| crystal | symmetry | method | calculated band gap [eV] |
|---|---|---|---|
| monoclinic InSnF3 | P21/c | DFT-r2SCAN | 2.15 |